{"compound": "copper", "space_group": "Fm-3m", "system": "Co_Cu + B_i defect complex, 108-site supercell, 4.04 Å apart, sharing 1 host neighbour, B beside 6 Cu", "method": "PBEsol on rescaled r2SCAN geometries", "remark": "not checked against measurements; the lone B has another site of nearly the same energy", "binding energy Eb (positive values indicate an attractive interaction) [eV]": 0.031}
{"compound": "12.5 cat.% Gd + 6.25 cat.% Si co-doped tetragonal Hf0.5Zr0.5O2 (P42/nmc) with compensating O vacancies on 3.12% of O sites", "system": "stress-free, one quasi-random Hf13Zr13Gd4Si2O62 cell", "method": "DFT-PBEsol", "remark": "not checked against measurements; the tetragonal cell is distorted, and is tetragonal only on average", "ε∞ (mean)": 5.12}
{"compound": "amorphous Ga-Zn-O with Ga:Zn = 2:1", "system": "Zn atom (bonded to 4 O; 3.71 Å from the defect) at an O vacancy (charge +2; the missing O was bonded to 2 Ga and 1 Zn; nearest metals Zn at 2.6 Å, Zn at 3.0 Å, Ga at 3.1 Å, Ga at 3.2 Å and Ga at 3.6 Å)", "method": "DFT-r2SCAN", "remark": "not checked against measurements; a learned potential made the glass; without the cell's charged background, about 0.2 eV higher per unit of positive charge; with the core hole its sign may differ", "initial-state Zn 1s core-level binding energy shift relative to the Zn average in the defect-free film [eV]": -0.47, "ΔEB(Zn 1s, initial state) with respect to the same site in the defect-free cell [eV]": -0.03}
{"compound": "vitreous As2Se3", "system": "reaction Se-Se + H2O → Se-OH + H-Se of one molecule with one Se-Se bond, lowest found in a search over such bonds", "method": "PBE0-D3(BJ) on r2SCAN+rVV10 geometries", "remark": "barely checked against measurements; a learned potential made the glass; probably about 0.2 eV too low, to judge by coupled cluster on molecules", "reaction barrier measured from the free molecule and the empty glass [eV]": 1.22}
{"compound": "the reaction NbF5* → NbF4* + F* on Si-terminated NbSi2(10-12) precovered with 6.5 CH3 per nm²", "system": "1.53 nm² cell", "method": "harmonic transition-state theory on RPBE//rev-vdW-DF2", "remark": "the surface itself rearranges; an adsorbed state may be short-lived; the layer rearranges into a higher form than its reference, and a lower one may exist; may include a further rebuilding of the surface; only an estimate, as no saddle converged; may be too fast, as any rise to the separated fragments isn't counted; the reactant is unbound in this method, so this means little", "log10(kf/s⁻¹) at 200 °C": -15.2, "log10(kf/s⁻¹) at 300 °C": -10.9, "log10(kf/s⁻¹) at 400 °C": -7.8}
{"compound": "2H-aluminum nitride", "system": "osmium-on-aluminum substitution (Os_Al), charge -2, spin 3/2, about C3v symmetry, nucleus: Os with 4 N at 2.10 to 2.21 Å, part of the defect and with the most spin", "method": "DFT-HSE06", "spin density integrated over the atom's Voronoi cell [electrons]": 1.983, "net s-electron spin within the atom's projector augmented-wave sphere [electrons]": 0.158, "p-orbital spin population in the atom's PAW sphere [electrons]": 0.042, "atomic d spin population ρd (PAW sphere) [electrons]": 1.572, "f-orbital spin population in the atom's PAW sphere [electrons]": -0.001}
{"compound": "gas-phase dissociation La(NH2)(NEtMe)2 → La(NEtMe)2 + NH2", "method": "B2GP-PLYP-D3(BJ)//ωB97X-D3(BJ)", "remark": "not checked against measurements", "bond dissociation energy at 0 K [eV]": 4.01}
{"compound": "borosilicate glass with four B to 15 Si (modelled as Si30B8O72)", "system": "reaction B-O + H2 → B-H + H-O of one molecule with one B-O bond, at one 1.38 Å bond picked for a low product, with the attacked B bonded to 3 O, and the leaving O to 2 B at an angle of 130° to the bond, with the molecule beside it, before it reacts", "method": "r2SCAN+rVV10", "remark": "the glass is a bond-switching model", "atoms-in-molecules (AIM) charge on the B undergoing attack [e]": 2.43, "QTAIM charge of the leaving O atom [e]": -1.63, "q_Bader(attacking H of the molecule) [e]": 0.00, "q_Bader(transferred H) [e]": 0.01}
{"compound": "Si at the Σ5 (210)[001] symmetric tilt grain boundary of Al (fcc)", "system": "substituting for Al, 1.12 solute atoms per nm²", "method": "r2SCAN + Landauer transport", "remark": "this method missed its lab check on pure metals' clean boundaries; may not be converged", "change in specific resistance relative to the clean grain boundary [fΩ m²]": 0, "RA [fΩ m²]": 0.436, "average electron reflection coefficient [%]": 38.1, "Landauer–Büttiker conductance per unit area [×10¹⁵ S/m²]": 0.8740}
{"compound": "an N dangling bond (backed by two Si) with added OH near the interface of Si4O5N2 on Si(001)", "system": "4.5 Å into the amorphous Si4O5N2 from interface 2", "method": "DFT-r2SCAN", "remark": "one site in one model; the site was built around H, so may be tight; a lower structure may be missing; not checked against measurements", "binding energy of OH (positive for bound) referenced to the free OH radical, EF at the valence-band maximum of Si [eV]": 2.17, "E_bind (gas-phase OH radical reference, >0 = bound), EF at midgap of Si [eV]": 1.79, "Eb (>0 bound, free OH radical reference) with EF at the CBM of Si [eV]": 1.42}
{"compound": "elementary step cyclo[C(CH2O)CHCHCHCH]* → cyclo[C(CH2)CHCHCHCH]* + O* on the Pt(111) surface", "method": "harmonic transition-state theory on optB88-vdW//rev-vdW-DF2", "remark": "the same calculation in rev-vdW-DF2 missed its lab check on barriers", "log10(kf/s⁻¹) at 200 °C": 4.9, "log10(kf/s⁻¹) at 300 °C": 6.4, "log10(kf/s⁻¹) at 400 °C": 7.5, "common logarithm of the rate constant of the back reaction in s⁻¹ per site, at 300 °C and unit coverages": 2.1}
{"compound": "amorphous In-Zn-O with In:Zn = 5:1", "system": "O atom (bonded to 4 In; 2.96 Å from the defect) at an O vacancy (charge 0; the missing O was bonded to 3 In; nearest metals In at 1.7 Å, In at 1.8 Å, In at 2.1 Å, In at 3.5 Å and In at 3.8 Å)", "method": "DFT-r2SCAN", "remark": "such values missed their lab check; a learned potential made the glass; it may ionize in a larger cell", "C_Q(¹⁷O) [MHz]": 2.43, "electric field gradient asymmetry parameter": 0.33}
{"compound": "RhCl3 adsorbed on Si-terminated MnP-type RhSi(011) (axes b < a < c) precovered with 20.2 Rh per nm²", "system": "1.58 nm² cell", "method": "rev-vdW-DF2", "remark": "an adsorbed state may be short-lived; it may split as it lands", "net QTAIM charge on the adsorbate [e]": -0.86, "work function change upon adsorption, ΔΦ [eV]": 0.12, "largest harmonic frequency of the adsorbed species [cm-1]": 244}
{"compound": "theta-TaN(0001) terminated by Ta", "system": "ordered monolayer of the thiol C4H10S (R-SH → RS* + ½ H2, R = butyl), 3.84 molecules per nm², 2 per cell", "method": "r2SCAN+rVV10 on rev-vdW-DF2 geometries", "remark": "not checked against measurements; the uncoated surface has a lower, rebuilt form", "average reaction energy per adsorbate (uncoated surface and gas as reference, negative = favourable) [eV]": -3.46}
{"compound": "the reaction Ru(cod)(CO)3* → Ru(CO)3* + cod* on Ru(0001)", "system": "cod: 1,5-cyclooctadiene", "method": "harmonic transition-state theory on rev-vdW-DF2", "remark": "this method missed its lab check on barriers; a ligand is bound by another atom than usual", "common logarithm of the rate constant of the back reaction in s⁻¹ per site, at 300 °C and unit coverages": -8.8}
{"compound": "P in place of Si at the CSL interface of tetragonal MoSi2(110) with β-Si3N4(0001)", "system": "one solute atom per 0.53 nm², matched at 3:1 surface cells, rotated by 29.9°, Si3N4 strained by 3.1% and 2.8%", "method": "DFT-r2SCAN", "remark": "not checked against measurements; an idealized interface, with no sites tried inside the Si3N4; the fracture surfaces are metastable", "free surface segregation energy, bulk MoSi2 substitutional site → MoSi2 fracture surface (negative when surface-bound) [eV]": -0.44}
{"compound": "[Ta(C6H12NO3)(OH)2]⁰(aq)", "system": "distorted octahedral, singlet, ligand bound by 3 alcohol O and 1 amine N; ligand, in any protonation state: triethanolamine", "method": "B3LYP-D4/C-PCM with no outer waters", "O–H bond length of the H with the most positive partial charge [angstrom]": 0.969, "zero-point energy [kJ/mol]": 565.5, "coordination number of the Ta center": 6}
{"compound": "amorphous In-Zn-O with In:Zn = 2:1", "system": "O atom (bonded to 3 In; to 4 In without the defect; 2.74 Å from the defect) at an O vacancy (charge 0; the missing O was bonded to 3 In; nearest metals In at 1.3 Å, In at 1.7 Å, In at 3.4 Å, Zn at 3.5 Å and In at 3.5 Å)", "method": "HSE06 on r2SCAN geometries", "remark": "such values missed their lab check; a learned potential made the glass; the structure isn't a minimum in HSE06; it may ionize in a larger cell; includes a lasting rearrangement of the glass", "C_Q(¹⁷O) [MHz]": 5.15}
{"compound": "gaseous Nb(NtBu)(NEt2)", "system": "name: (tert-butylimido)(diethylamido)niobium", "method": "binary-encounter-Bethe (BEB) theory on G0W0 levels//ωB97X-D3(BJ)", "remark": "not checked against measurements; a ground state's spin is unsure", "total electron ionization cross section at 8 eV [Å²]": 0.587, "total electron ionization cross section at 10 eV [Å²]": 2.00, "total electron ionization cross section at 12 eV [Å²]": 3.67, "total electron ionization cross section at 15 eV [Å²]": 7.75, "total electron ionization cross section at 20 eV [Å²]": 15.7, "total electron ionization cross section at 30 eV [Å²]": 26.5}
{"compound": "amorphous Si2N2O with 1.7 NH2, 3.4 OH and 3.4 NH per nm²", "system": "F atom (bonded to Hf; accepting an H bond from O; one of 2 alike) of intact adsorbed HfF4, coverage 0.85 per nm²", "method": "r2SCAN+rVV10", "remark": "one small patch, and a learned potential made the glass; the surface is metastable, as it has a lower form", "bond distance R(F–Hf) [angstrom]": 1.97, "H···A distance as acceptor A in O–H···A [angstrom]": 1.96, "height h above the top non-H atom of the adsorbate-free slab [angstrom]": 0.5}
{"compound": "HZO", "space_group": "Pc", "system": "oxygen monovacancy complexed with a lanthanum-on-zirconium substitution (V_O–La_Zr), polar orthorhombic phase, Hf and Zr in alternate (001) planes, charge 0, spin 1/2, on the O site with 1 Hf and 2 Zr at a mean 2.11 Å, about C1 symmetry, nucleus: O with 2 Hf at 2.05 to 2.13 Å and 1 Zr at 2.17 Å, 2.13 Å from the atom with the most spin", "method": "PBEsol on HSE06 geometries", "isotropic part of the ¹⁷O hyperfine tensor [MHz]": -6.80, "A_dip(¹⁷O) (A∥ = A_iso + 2A_dip) [MHz]": -1.49, "¹⁷O nuclear quadrupole coupling e²Qq/h [MHz]": 2.05, "spin density integrated over the atom's Voronoi cell [electrons]": 0.033}
{"compound": "bare, unpassivated (100) TiN", "system": "surface Ti atom (bonded to 5 N, and to Si of the adsorbate; 0.1 Å below the adsorbate-free surface's top heavy atom) beside intact adsorbed SiI4, coverage 0.86 per nm²", "method": "r2SCAN+rVV10", "remark": "partly dissociated, with a bond stretched by over 18%; at best metastable, as a reacted form is lower", "shortest Ti-N bond distance [angstrom]": 2.05, "largest bonded Ti–N distance [angstrom]": 2.12, "surface–adsorbate Ti–Si bond length [angstrom]": 2.68}
{"compound": "silver", "space_group": "Fm-3m", "system": "Cu substituting for Ag at an intrinsic stacking fault (ISF) on (111)", "method": "r2SCAN (VASP)", "remark": "not checked against measurements", "segregation energy at the site closest to the fault plane (negative = bound) [eV]": 0.007, "segregation energy at the lowest-energy site near the fault (negative = bound) [eV]": 0.001}
{"compound": "bare α-Al2O3(1-102) slab", "system": "ordered monolayer of the amine C6H7N (R-NH2 → RNH2*, R = phenyl), 4.11 molecules per nm², 2 per cell", "method": "BEEF-vdW on rev-vdW-DF2 geometries", "remark": "not checked against measurements", "average reaction energy per adsorbate (uncoated surface and gas as reference, negative = favourable) [eV]": -1.41}
{"compound": "fluorinated m-HfO2(001), 7.6 bridging F nm⁻², after an uptake of 3.8 HF nm⁻²", "system": "removal of one surface atom as HfF4(g), 1.05 nm² cell", "method": "HSE06//r2SCAN+rVV10", "remark": "not checked against measurements; an upper bound; the starting surface has a lower form", "E_rem, lowest value among the sites found, any ligands sourced from the surface [eV]": 4.41}
{"compound": "silicon-I", "system": "tellurium substitutional complexed with a selenium substitutional (Te_Si–Se_Si), charge +1, spin 1/2, about C3v symmetry, nucleus: Si with 4 Si at 2.36 Å, 5.81 Å from the atom with the most spin, mean of 6 alike", "method": "PBEsol on HSE06 geometries", "remark": "probably depends on the cell's size; sensitive to the k-mesh; the isotropic part lacks core polarization", "²⁹Si Fermi contact term [MHz]": -15.8, "²⁹Si anisotropic HFCC A_aniso (A∥ = A_iso + 2A_aniso) [MHz]": -0.32}
{"compound": "acetylacetone (enol) adsorbed on GaN(10-10), with one NH2 on each top Ga and one H on each top N", "system": "coverage 1.01 per nm², intact", "method": "r2SCAN+rVV10", "remark": "at best metastable, as a reacted form is lower in r2SCAN+rVV10", "E_def,surf [eV]": 0.07, "energy cost of distorting the adsorbate from its free geometry to its adsorbed geometry [eV]": 0.01, "interaction energy (E_int) of the distorted fragments, adsorbate and surface [eV]": -0.69, "nonlocal dispersion contribution to the adsorption energy [eV]": -0.36}
{"compound": "pristine (110) face of RuO2", "system": "ordered monolayer of the amine C6H7N (R-NH2 → RNH2*, R = phenyl), 5.1 molecules per nm², 2 per cell", "method": "rev-vdW-DF2", "remark": "this kind of calculation missed its lab check; r2SCAN+rVV10's magnetism here may be an artefact; without spin, though the layer may be magnetic", "molecular layer thickness, taken as the vertical distance from the uncoated surface's top atom to the layer's top atom, H not counted [angstrom]": 4.9}
{"compound": "H_i near SiO2 on polar-face 4H-SiC (model 3)", "system": "0.1 Å into the amorphous SiO2 from interface 2, the C face, (000-1), of 4H-SiC against SiO2, bonded to 1 C at charge +1, bonded to 1 Si at charge -1, Fermi level at the VBM of 4H-SiC, against H2 molecules", "method": "DFT-HSE06", "remark": "one site in one model; not checked against measurements", "E_f (q = +1) [eV]": -0.77, "E_f (q = 0) [eV]": 2.27}
{"compound": "CCHC adsorbed on Ir(100)", "method": "rev-vdW-DF2", "remark": "this method missed its lab check", "ΔEf [CH4(g)/H2(g) reference] [eV]": 3.81}
{"compound": "niobium nitride", "space_group": "P-6m2", "system": "lithium-on-niobium substitution (Li_Nb), rich limits set by the pure elements or spontaneous vacancies, ignoring other compounds", "method": "DFT-r2SCAN", "remark": "not checked against measurements", "Li impurity formation energy in the Nb-rich limit, referenced to bulk Li [eV]": 2.30, "Li impurity formation energy in the N-rich limit, referenced to bulk Li [eV]": -0.35}
{"compound": "amorphous TiSi2O6", "system": "one triplet O2 molecule, at one cell's bottleneck, in a ring of 1 Ti, 7 Si and 8 O atoms, centred 1.69 Å from the nearest atom of the undisturbed glass, closest contact O to O 2.51 Å", "method": "r2SCAN+rVV10", "remark": "not checked against measurements; a learned potential made the glass; the search can miss sites where the gas takes an electron or reacts", "permeation barrier (highest point on the lowest-barrier path through the glass, relative to the free gas) [eV]": 0.58, "energy barrier for diffusion along the easiest path through the glass (highest point minus lowest-energy site) [eV]": 0.92, "ZPVE contribution to the permeation energy barrier [eV]": 0.05}